H-modified Mo(110) (7.2 H nm⁻² added to the bare surface), recoil ejection of MoH from the surface, whole MoH group kicked away from the surface along its normal, ligands shared with neighbours included, 10 Mo-Mo, 1 Mo-H and 2 H-Mo surface bonds, Mo 1.11 Å below the topmost atom, 0.84 nm² slab cell at 0 K, single trajectory, 8.089 eV recoil, fragment = kicked atoms and clinging ligands, less whatever has broken away / r²SCAN molecular dynamics / greatest force pulling the departing fragment back 3.09 eV/Å / rise of the departing fragment at the greatest force 0.46 Å
initially bare amorphous InGaZnO<sub>4</sub>, with O replaced by 2 F at 3.4 per nm², recoil ejection of GaF from the surface, kick along the outward normal to the group GaF as a whole with ligands that it shared with its neighbours, which has 2 Ga-O, 2 Ga-F and 1 F-Zn bonds to the surface and whose Ga lies 1.52 Å below the highest atom, 1.16 nm² cell at 0 K, one trajectory after a recoil of 14.89 eV, the departing fragment being the kicked atoms with any ligands that hung on them, less any that have broken away / r²SCAN molecular dynamics (remark: a learned potential made the glass) / greatest force pulling the departing fragment back 7.26 eV/Å / rise of the departing fragment at the greatest force 0.61 Å
reconstructed, initially unterminated m-HfO<sub>2</sub>(001) with S substituting for O (8.5 per nm²), recoil ejection of Hf from the surface, kick along the outward normal to the Hf atom, which has 2 Hf-O and 4 Hf-S bonds to the surface and lies 1.38 Å below the highest atom, 1.06 nm² cell at 0 K, one trajectory after a recoil of 14.1 eV, the departing fragment being the kicked atoms with any ligands that hung on them, less any that have broken away / r²SCAN molecular dynamics (remark: may be off, as the trajectory didn't conserve energy well) / greatest force pulling the departing fragment back 6.34 eV/Å / rise of the departing fragment at the greatest force 3.84 Å